Computed values

| crystal | case | method | remark | result |
|---|---|---|---|---|
| (101) face of alpha-cristobalite SiO₂ carrying 4.9 hydroxyls per square nanometre as single silanols | O atom (in C6H14O3V; bonded to V; accepting an H bond from O) of the adsorbed product of the step O-H* + VO(OiPr)3 → O-VO(OiPr)2* + iPrOH, coverage 0.61 per nm² | r2SCAN ΔSCF on r2SCAN+rVV10 geometries | its lab check passed, but had no case like this; the product may have lower forms | core-level O 1s binding energy (from the vacuum level of the adsorbate-free surface, calibrated to one measured line) 536.89 eV; core-level O 1s binding-energy shift (relative to the substrate's own line) -1.09 eV; initial-state part of the O 1s shift (relative to the substrate's own line) 0.39 eV; final-state (screening) part of the O 1s shift (relative to the substrate's own line) -1.48 eV |
| O(2×1)/Mo(110) with threefold-hollow adsorption at θ_O = 0.5 | O atom (bonded to C, and to Mo of the surface) of intact adsorbed tricarbonyl(1,3-cyclohexadiene)ruthenium, coverage 0.89 per nm² | r2SCAN ΔSCF on r2SCAN+rVV10 geometries | its lab check passed, but had no case like this; at best metastable, as a reacted form is lower | core-level O 1s binding energy (from the Fermi level, calibrated to one measured line) 531.28 eV |
| OH-terminated amorphous InGaZnO₄ (6.9 OH nm⁻²) | O atom (in C2H6GaO; bonded to H and Ga, and to Ga of the surface) of the adsorbed product of the step O-GaEt2* + H2O → O-GaEt(OH)* + C2H6 (earlier: GaEt3 binds at O-H and loses Et as C2H6), coverage 0.86 per nm² | HSE06 ΔSCF on r2SCAN+rVV10 geometries | its lab check passed, but had no case like this; one small patch, and a learned potential made the glass; the surface is metastable, as it has a lower form; the product may have lower forms | core-level O 1s binding energy (from the vacuum level of the adsorbate-free surface, calibrated to one measured line) 537.70 eV; core-level O 1s binding-energy shift (relative to the substrate's own line) 3.16 eV |
| pristine (-111) facet of m-HfO₂ | surface O atom (bonded to 2 Hf, and to B of the adsorbate; level with the adsorbate-free surface's top heavy atom) beside intact adsorbed BCl3, coverage 0.76 per nm² | HSE06 ΔSCF on r2SCAN+rVV10 geometries | its lab check passed, but had no case like this | core-level O 1s binding energy (from the vacuum level of the adsorbate-free surface, calibrated to one measured line) 536.29 eV; core-level O 1s binding-energy shift (relative to the substrate's own line) 0.81 eV |
| bare, unpassivated (0001) surface of the α polymorph of Al₂O₃ | surface O atom (bonded to 3 Al, and to Mo of the adsorbate; level with the adsorbate-free surface's top heavy atom; one of 2 alike) beside reacted MoF6 (split into F4Mo (on Al and O) and 2 × F (on Al)), coverage 0.73 per nm² | HSE06 ΔSCF on r2SCAN+rVV10 geometries | its lab check passed, but had no case like this; other products may be lower | core-level O 1s binding energy (from the vacuum level of the adsorbate-free surface, calibrated to one measured line) 536.36 eV; core-level O 1s binding-energy shift (relative to the substrate's own line) 1.13 eV |
| clean Ru(0001) surface | O atom (in C9H10O3Ru; bonded to C and Ru) of reacted tricarbonyl(2,3-dimethylbutadiene)ruthenium (split into C8H10O2Ru (on Ru) and CO (on Ru)), coverage 0.99 per nm² | PBEsol ΔSCF on r2SCAN+rVV10 geometries | its lab check passed, but had no case like this; other products may be lower | core-level O 1s binding energy (from the Fermi level, calibrated to one measured line) 530.73 eV |
| m-phase HfO₂(001) film between TiN(111) contacts | O atom (bonded to 3 Hf at 2.03 to 2.57 Å and 1 Ti at 2.16 Å; 2.4 Å into the monoclinic HfO2(001) from the electrode's outer plane) in a stack | LAK ΔSCF on r2SCAN geometries | atoms' shifts narrowly missed their lab check; one small model of the interface; the oxide's binding energies are probably too high | core-level O 1s binding energy (from the Fermi level, calibrated to one measured line) 530.71 eV |
| hydroxyl-terminated beta-Ga₂O₃ (010) surface carrying 5.8 OH/nm² at terminal sites and 5.8 OH/nm² at bridging sites | surface O atom (bonded to H and Ga, and to Hf of the adsorbate; 0.3 Å below the adsorbate-free surface's top heavy atom) beside the adsorbed product of the step O-H* + Hf(NMe2)4 → O-Hf(NMe2)3* + HNMe2, coverage 0.73 per nm² | PBEsol ΔSCF on r2SCAN+rVV10 geometries | its lab check passed, but had no case like this; the product may have lower forms | core-level O 1s binding energy (from the vacuum level of the adsorbate-free surface, calibrated to one measured line) 537.08 eV; core-level O 1s binding-energy shift (relative to the substrate's own line) 1.31 eV |